Calculated properties

Na2MgMn2P2F2 (space group Cmce) by r2SCAN -> enthalpy of formation -1.75 eV/atom
SrGa2Sn3 (space group Pnma) by r2SCAN -> enthalpy of formation -0.32 eV/atom
CuTiO2 (space group Pmm2) by r2SCAN+U -> enthalpy of formation -2.29 eV/atom
AuGeNbO5 (space group R-3m) by r2SCAN -> enthalpy of formation -1.65 eV/atom
In8GeTe14 (space group P2221) by r2SCAN+rVV10 -> enthalpy of formation -0.35 eV/atom
Mn2VS4 (space group P-1) by r2SCAN -> enthalpy of formation -1.07 eV/atom
CdZnSn2Sb4 (space group I-4) by r2SCAN+rVV10 -> enthalpy of formation -0.06 eV/atom
GeTa2Te6 (space group C2/m) by r2SCAN+rVV10 -> enthalpy of formation -0.24 eV/atom
La2MgSnTe6 (space group C2/m) by r2SCAN+rVV10 -> enthalpy of formation -1.16 eV/atom
Rb2SnIrO6 (space group Fm-3m) by HSE06 -> enthalpy of formation -1.06 eV/atom
LiMoAsS (space group R3m) by r2SCAN+rVV10 -> enthalpy of formation -0.83 eV/atom
InBS3 (space group P-1) by r2SCAN+rVV10 -> enthalpy of formation -0.59 eV/atom